DFT results

With DFT-LDA, we obtain for a neutral P interstitial in Zr4GaPN2 (space group P-6m2) (pure-element reservoirs, 32-atom supercell) (remark: doubtful: it includes the strain energy of another functional's geometry) a formation enthalpy of -0.7 eV.

With DFT (PBEsol), we obtain for a neutral interstitial H atom in Zr7C2N5 (space group C2/m) (pure-element reservoirs, 42-atom supercell) a formation enthalpy of 0.9 eV.

Calculations on a neutral N vacancy in CrTi3C3N (space group Cm) (32-atom cell, from the pure elements) with DFT (r2SCAN) (remark: doubtful: it includes the strain energy of another functional's geometry) yield a formation enthalpy of 2.7 eV.

Calculations on the neutral N vacancy (site 1 of 2) in TaWN (space group P31m) (pure-element reservoirs, 27-atom supercell) with optB88-vdW (remark: doubtful: it includes the strain energy of another functional's geometry) yield a formation enthalpy of 1.9 eV.

With optB86b-vdW, we obtain for a neutral Al vacancy in GaAlS3 (space group Pnma) (40-atom cell, from the pure elements) (remark: doubtful: it includes the strain energy of another functional's geometry) a formation enthalpy of 4.8 eV.

With DFT (PBEsol), we obtain for a neutral interstitial O atom in Co2Pt2Ni3 (space group C2/m) (pure-element reservoirs, 28-atom supercell) a formation enthalpy of 1.2 eV.

Calculations on a neutral Sb-on-In antisite in InGa3P3Sb (space group Pmm2) (pure-element reservoirs, 32-atom supercell) with PET-OMAD-S (machine-learned potential) yield a formation enthalpy of 1.3 eV.

With DFT (r2SCAN), we obtain for the neutral K vacancy (site 2 of 2) in α-K2ZnBr4 (pure-element reservoirs, 28-atom supercell) a formation enthalpy of 5.1 eV.

Calculations on the neutral Nb vacancy in Nb2Sn (space group I4/mmm) (27-site supercell, μ_Nb at the Nb-rich limit) with DFT (r2SCAN) yield a formation enthalpy of 2.2 eV.

With DFT-LDA, we obtain for a neutral Pb-on-Se antisite in ordered PbSe0.5Te0.5 (space group P4/nmm) (pure-element reservoirs, 32-atom supercell) (remark: doubtful) a formation enthalpy of 2.3 eV.

Calculations on the neutral I vacancy (site 2 of 2) in KNa2ScI6 (space group R3) (pure-element reservoirs, 30-atom supercell) with SevenNet-0 (machine-learned potential) yield a formation enthalpy of 1.9 eV.

Calculations on a neutral Sb interstitial in KCdSbCl6 (space group P312) (pure-element reservoirs, 27-atom supercell) with hybrid DFT (HSE06) yield a formation enthalpy of 2.0 eV.

Calculations on a neutral Al-on-In antisite (site 2 of 5) in In5Al3P7Sb (space group Pm) (32-atom cell, from the pure elements) with WC (remark: doubtful: it includes the strain energy of another functional's geometry) yield a formation enthalpy of -0.8 eV.

Calculations on a neutral Ga-on-Ru antisite in MgSc4RuGa2 (space group R-3m) (pure-element reservoirs, 32-atom supercell) with DFT (r2SCAN) yield a formation enthalpy of -0.3 eV.

Calculations on a neutral B vacancy in HfFe2B2 (space group I4/mmm) (40-atom cell, from the pure elements) with DFT (r2SCAN) yield a formation enthalpy of 2.8 eV.

Calculations on a neutral Sr interstitial in Sr6Mg2N (space group Fm-3m) (pure-element reservoirs, 36-atom supercell) with hybrid DFT (HSE06) (remark: doubtful: it includes the strain energy of another functional's geometry) yield a formation enthalpy of 2.4 eV.

Calculations on the neutral Ge vacancy (5-fold site) in Ca2Cu4AlGe3 (space group P-4m2) (pure-element reservoirs, 30-atom supercell) with DFT (PBEsol) yield a formation enthalpy of 2.3 eV.

Calculations on a neutral Au-on-Sc antisite (14-fold site) in MgSc3Au2 (space group P4/mmm) (pure-element reservoirs, 54-atom supercell) with rMS-RPBEl (remark: doubtful: it includes the strain energy of another functional's geometry) yield a formation enthalpy of 0.3 eV.

Calculations on a neutral interstitial F atom in CdZnGeO4 (space group Cm) (pure-element reservoirs, 28-atom supercell) with r2SCAN+rVV10 yield a formation enthalpy of -0.8 eV.

Calculations on the neutral Ca vacancy in Ca2MnPd9 (space group P4/mmm) (pure-element reservoirs, 24-atom supercell) with DFT (PBEsol) yield a formation enthalpy of 3.9 eV.

With DFT (PBEsol), we obtain for a neutral Mg-on-Gd antisite in Mg3Gd (space group Fm-3m) (32-site supercell, μ_Mg at the Mg-rich limit) (remark: not the ground state) a formation enthalpy of 0.2 eV.

Calculations on the neutral Co vacancy (8-fold site) in CrCo4Ga3 (space group P4/mmm) (pure-element reservoirs, 32-atom supercell) with TM (remark: doubtful: it includes the strain energy of another functional's geometry) yield a formation enthalpy of 0.8 eV.

With PET-OMat-S (machine-learned potential), we obtain for the neutral N vacancy (site 1 of 8) in ordered In0.375Al0.625N (space group Cm) (pure-element reservoirs, 48-atom supercell) a formation enthalpy of 1.9 eV.

Calculations on a neutral Cu vacancy in Pd2CuSn (space group P4/mmm) (32-atom cell, from the pure elements) with OFR2 (remark: doubtful: it includes the strain energy of another functional's geometry) yield a formation enthalpy of 0.4 eV.

Calculations on a neutral Ti-on-Ir antisite (14-fold site) in Ti2FeIr2PdAl2 (space group P-4m2) (32-atom cell, from the pure elements) with mBEEF (remark: doubtful: it includes the strain energy of another functional's geometry) yield a formation enthalpy of 1.8 eV.

Calculations on a neutral interstitial Xe atom in ordered YGa0.75Al0.25 (space group Pmm2) (pure-element reservoirs, 32-atom supercell) with DFT (PBEsol) yield a formation enthalpy of 5.1 eV.

Calculations on a neutral Ni interstitial in alpha-K3NiO2 (pure-element reservoirs, 24-atom supercell) with hybrid DFT (HSE06) (remark: doubtful: it includes the strain energy of another functional's geometry) yield a formation enthalpy of 1.8 eV.

Calculations on a neutral Pt vacancy (next to 3 S and 3 Se) in SnPt2SSe5 (space group P3m1) (36-atom cell, from the pure elements) with rVV10 yield a formation enthalpy of 3.4 eV.

Calculations on a neutral Se interstitial in Cd5Hg3S4Se4 (space group R3m) (48-atom cell, from the pure elements) with DFT (r2SCAN) yield a formation enthalpy of 1.1 eV.

Calculations on a neutral interstitial C atom in Ir3Pt (space group I4/mmm) (32-site supercell, μ_Pt at the Pt-rich limit) with PET-OMat-S (machine-learned potential) yield a formation enthalpy of 1.9 eV.

With DFT (PBEsol), we obtain for a neutral Se-on-Cr antisite in Cr4GeSe8 (space group F-43m) (26-atom cell, from the pure elements) a formation enthalpy of 1.9 eV.

With rev-vdW-DF2, we obtain for a neutral Re-on-W antisite in W2MoReS8 (space group Imm2) (pure-element reservoirs, 24-atom supercell) (remark: doubtful: it includes the strain energy of another functional's geometry) a formation enthalpy of 1.7 eV.